alpha-Al2O3 (R-3c), C on O's site next to interstitial Cu, charge -1 by DFT-r2SCAN => Bader charge of one O atom 3.6 Å from the defect center -1.69 e
amorphous InGaZnO_x (In/Ga/Zn molar ratio 1/4/1), O atom (bonded to 1 In and 2 Ga; to 2 Ga and 1 Zn without the defect; 2.50 Å from the defect) at an O vacancy holding one H (charge +1; as H on metal; the missing O was bonded to 1 In and 2 Ga; nearest metals Ga at 2.0 Å, In at 2.1 Å, Ga at 2.2 Å, Ga at 3.1 Å and In at 3.6 Å) by DFT-r2SCAN (remark: such values missed their lab check; a learned potential made the glass) => NQCC C_Q for ¹⁷O -4.26 MHz, quadrupolar asymmetry parameter η<sub>Q</sub> 0.86
m-HfO<sub>2</sub>(-111) surface, modified from bare by replacing O with 2 Br (3.1 nm⁻²), recoil ejection of HfBr2 from the surface, Hf at z<sub>top</sub> − 2.50 Å (z<sub>top</sub> = highest atom), HfBr<sub>2</sub> kicked as one unit along the outward normal with its shared ligands, bonded to the surface via 4 Hf-O and 3 Br-Hf, A = 1.31 nm², T = 0 K, 30.62 eV recoil, single trajectory, fragment = kicked atoms + ligands that went with them − any that came off by r2SCAN molecular dynamics => total on-site magnetic moment of the departing fragment's atoms at 13.89 fs 0.00 μB, total on-site magnetic moment of the departing fragment's atoms at 25.18 fs 0.00 μB, total on-site magnetic moment of the departing fragment's atoms at 39.43 fs 0.00 μB, total on-site magnetic moment of the departing fragment's atoms at 54.51 fs 0.00 μB, total on-site magnetic moment of the departing fragment's atoms at 70.46 fs 0.00 μB, total on-site magnetic moment of the departing fragment's atoms at 90.18 fs 0.00 μB
elementary step CH<sub>2</sub>CO(ads) → CH<sub>2</sub>(ads) + CO(ads) on MnP-structured RhSi(011) (cell axes b < a < c) terminated by Si, at Si precoverage of 15.2 nm⁻², cell cross-section 1.58 nm^2 by harmonic transition-state theory on RPBE//rev-vdW-DF2 => log₁₀ of the forward rate constant k<sub>f</sub> (s⁻¹) at 200 °C -4.2, log₁₀ of the forward rate constant k<sub>f</sub> (s⁻¹) at 300 °C -1.1, log₁₀ of the forward rate constant k<sub>f</sub> (s⁻¹) at 400 °C 1.1, log10 γ at 300 °C, γ = reaction probability per gas-surface collision -8.1
reaction [TaO(C<sub>3</sub>H<sub>2</sub>O<sub>4</sub>)(OH)<sub>2</sub>(H<sub>2</sub>O)]⁻ + C<sub>3</sub>H<sub>4</sub>O<sub>4</sub> ⇌ [Ta(C<sub>3</sub>H<sub>2</sub>O<sub>4</sub>)(C<sub>3</sub>H<sub>3</sub>O<sub>4</sub>)(OH)<sub>3</sub>]⁻ + H<sub>2</sub>O in aqueous solution, ligand, in any protonation state: malonate by ωB97M-V/SMD//B3LYP-D4 with no outer waters (remark: not checked against measurements, and ωB97M-V/SMD's mean absolute error on binding constants is 9.3 log units) => log K value for the reaction at 25 °C 3.7, standard molar Gibbs energy of reaction at 25 °C -21.2 kJ mol⁻¹
amorphous gallium zinc oxide with an atomic Ga:Zn ratio of 1:1, mean spectrum of 8 random O atoms, quenched, defect-free, sample ID 5, 1 eV broadening applied, energy calibrant: measured ZnO peak by LAK with a full core hole on r2SCAN geometries (remark: such values missed their lab check; a learned potential made the glass) => O K-edge absorption onset at a cross section of 0.25 Mb 532.39 eV, O K-edge XAS intensity-weighted average energy (IWAE, 528–548 eV) 538.72 eV, photon energy hν of the single maximum in the O K-edge photoabsorption cross-section 535.3 eV
diamond-cubic Ge (Fd-3m), interstitial Ti, at the measured lattice, charge +2, spin 1, about C3v symmetry, nucleus: Ge with 4 Ge at 2.44 to 2.45 Å, 6.18 Å from the atom with the most spin, mean of 3 alike by DFT-HSE06 (remark: the isotropic part lacks core polarization) => ⁷³Ge hyperfine principal value A<sub>1</sub> (ordered by increasing magnitude) -1.23 MHz, germanium-73 hyperfine tensor eigenvalue with the middle absolute value -1.27 MHz, principal ⁷³Ge HFCC of greatest magnitude -1.43 MHz
Mo on the Co site at the Σ11 (113)[1-10] symmetric tilt grain boundary in fluorite CoSi<sub>2</sub>, one solute per 0.94 nm² of GB, occupying the most loosely packed Co site by DFT-r2SCAN (remark: not checked against measurements) => segregation energy from its most stable form, off the lattice sites beside an empty Co site, in bulk CoSi2 (negative if bound) -1.75 eV
(101) surface of α-cristobalite SiO<sub>2</sub> with 4.9 Q³ silanols per nm², reaction Si-O-H* + SiH(NMe2)3 → Si-O-SiH(NMe2)2* + HNMe2 (next cycle's ligand exchange; following O-H* + SiCl4 → O-SiCl3* + HCl and then O-SiCl3* + H2O → O-SiCl2(OH)* + HCl and then O-SiCl2(OH)* + H2O → O-SiCl(OH)2* + HCl and then O-SiCl(OH)2* + H2O → O-Si(OH)3* + HCl; the grafted Si is bonded to one O of the surface), slab area 1.63 nm² per cell by r2SCAN+rVV10 => calculated thin-slab E<sub>g</sub> including surface states prior to reaction 6.56 eV, calculated gap between the highest occupied and lowest unoccupied levels of the reacted thin slab (surface states included, any gaseous product removed) 3.88 eV
polar orthorhombic (Pca21) Hf<sub>0.25</sub>Zr<sub>0.75</sub>O<sub>2</sub> with Al on 6.25% of the cation sites and compensating vacancies on 1.56% of the O sites, zero stress, single Zr<sub>23</sub>Hf<sub>7</sub>Al<sub>2</sub>O<sub>63</sub> SQS, homogeneous polarization switching via Pbcm, O ions crossing the cation planes by HSE06 on r2SCAN+rVV10 geometries => calculated bandgap (at the transition state) 4.9 eV
Al(C<sub>2</sub>H<sub>5</sub>)I<sub>2</sub>(ads) → AlI<sub>2</sub>(ads) + C<sub>2</sub>H<sub>5</sub>(ads) on Al-terminated ZrAl3-type ZrAl<sub>3</sub>(110) by harmonic transition-state theory on rev-vdW-DF2 (remark: this method missed its lab check on barriers; the saddle has no imaginary mode on a rigid slab) => log₁₀ of the forward rate constant k<sub>f</sub> (s⁻¹) at 200 °C 9.9, log₁₀ of the forward rate constant k<sub>f</sub> (s⁻¹) at 300 °C 10.3, log₁₀ of the forward rate constant k<sub>f</sub> (s⁻¹) at 400 °C 10.6, 300 °C reverse rate constant per site at unit coverages, log10(k/s⁻¹) 10.7, log10 γ at 300 °C, γ = reaction probability per gas-surface collision 0.0
a-InGaZnO<sub>4</sub>, bare surface, band of the umbrella of CH3 bonded to Al (the higher in wavenumber of 2 such; one mode per cell) at the reacting site before the step AlMe2* → AlMe* + Me* (earlier: AlMe3 monomer dissociates at its bond to Me), supercell cross-section 1.2 nm² by rev-vdW-DF2 (remark: such values missed their lab check in r2SCAN+rVV10; one small patch, and a learned potential made the glass) => harmonic frequency 1176 cm⁻¹